At the r2SCAN level, olivine-type NaYGeO4 (at a temperature of 600 K) shows an intragranular κ_lat along the a axis (grain size 100 nm) of 2.0 W/mK, a b-axis lattice thermal conductivity of a single 100 nm grain of 2.6 W/mK and a phonon thermal conductivity in the c direction inside one 100 nm grain of 2.1 W/mK.
According to r2SCAN, Na2CdCl4 (space group Pbam) has a constant-volume specific heat capacity at 298 K of 0.557 kJ/(kg K).
According to r2SCAN+U, Ho2NiB4O10 (space group P2_1/c) (at a temperature of 600 K) has a phononic part of the thermal conductivity of 5.4 W/mK, a lattice thermal conductivity without isotope scattering of 5.5 W/mK, a lattice contribution to the thermal conductivity with 100 nm grains of 3.9 W/mK, a lattice thermal diffusivity αL of 1.4 mm²/s, an isochoric volumetric heat capacity of 3.92 MJ/(m³ K) and a heat-capacity-weighted relative anharmonic linewidth (% of phonon frequency) of 2.1.
According to r2SCAN, Ba7Sc(BO3)6 (space group R-3) has a single-axis rms displacement u_rms (Ba, 298 K) of 0.104 Å, a single-axis rms displacement u_rms (Sc, 298 K) of 0.081 Å, a single-axis rms displacement u_rms (B, 298 K) of 0.092 Å and a single-axis rms displacement u_rms (O, 298 K) of 0.113 Å.
According to r2SCAN, tin(IV) sulfide (SnS2) (space group Fd-3m) has a CBM shift per unit temperature at 300 K excluding lattice expansion of -0.17 meV/K, a conduction band edge shift due to zero-point motion in a fixed cell of -51 meV and a fixed-lattice ΔE_CBM(300 K) of -81 meV.
According to r2SCAN, bismuth indium tantalum oxide (BiIn2TaO8) (space group Cmmm) has a largest phonon frequency in the Brillouin zone of 796 cm^-1, a first moment of the normalized phonon density of states of 337 cm^-1, a Debye temperature θD from the average phonon frequency of 647 K, a widest gap in the phonon density of states of 31 cm^-1, a phonon zero-point energy EZP of 62.7 meV/atom and a constant-volume specific heat capacity at 298 K of 0.313 kJ/(kg K).
At the r2SCAN + SOC level, conduction electrons in Ge3Te2Se (space group P3m1) (remark: The undoped crystal's own electrons and holes change the coefficient by 10 μV/K or more up to 10¹⁸ per cm³ at 600 K and up to 10¹⁹ at 900 K, and the second set's often at heavier doping and lower temperature too. Those values hang on the gap, and on giving electrons and holes the same relaxation time. r2SCAN usually makes a gap too narrow. HSE06 gives these bands a gap of 0.57 eV) shows a thermopower at 900 K for a doping level of 1e+18 cm⁻³ of -134 uV/K, a thermopower at 900 K for a doping level of 1e+19 cm⁻³ of -308 uV/K, a thermopower at 900 K for a doping level of 1e+20 cm⁻³ of -272 uV/K and a thermopower at 900 K for a doping level of 1e+21 cm⁻³ of -153 uV/K.
According to r2SCAN, barium palladium molybdenum oxide (BaPdMoO6) (space group P312) (at a temperature of 300 K) has a phononic part of the thermal conductivity of 3.4 W/mK, a lattice thermal conductivity without isotope scattering of 3.4 W/mK, a lattice contribution to the thermal conductivity with 100 nm grains of 2.8 W/mK, a lattice thermal diffusivity αL of 1.6 mm²/s, an isochoric volumetric heat capacity of 2.10 MJ/(m³ K) and a heat-capacity-weighted relative anharmonic linewidth (% of phonon frequency) of 2.3.
According to r2SCAN, BaAu2GeSe2S2 (space group C2) has a NLO coefficient d_powder of 17.4 pm/V, a maximum second-order NLO coefficient d for co-polarized fundamental and SH waves of 28.1 pm/V and a Miller coefficient of 0.089 pm/V.
At the r2SCAN + SOC level, holes in BaPdS2 (space group Cmcm) (remark: The undoped crystal's own electrons and holes change the coefficient by 10 μV/K or more up to 10¹⁸ per cm³ at 300 K, up to 10¹⁹ at 600 K and up to 10²⁰ at 900 K, and the second set's often at heavier doping and lower temperature too. Those values, of which some even have their sign reversed, hang on the gap, and on giving electrons and holes the same relaxation time. r2SCAN usually makes a gap too narrow. HSE06 gives these bands a gap of 1.19 eV) shows a thermopower at 300 K for a doping level of 1e+18 cm⁻³ of 619 uV/K, a thermopower at 300 K for a doping level of 1e+19 cm⁻³ of 453 uV/K, a thermopower at 300 K for a doping level of 1e+20 cm⁻³ of 258 uV/K and a thermopower at 300 K for a doping level of 1e+21 cm⁻³ of 83 uV/K.
According to r2SCAN, D019 WIr3 (space group P63/mmc) has a Tc assuming an effective Coulomb repulsion μ* of 0.10 of 0.89 K and a Tc assuming an effective Coulomb repulsion μ* of 0.16 of 0.12 K.
At the HSE06 + SOC level, holes in the valence band of diamond-cubic germanium (space group Fd-3m) shows a thermopower at 300 K for a doping level of 1e+18 cm⁻³ of 390 uV/K, a thermopower at 300 K for a doping level of 1e+19 cm⁻³ of 211 uV/K and a thermopower at 300 K for a doping level of 1e+20 cm⁻³ of 82 uV/K.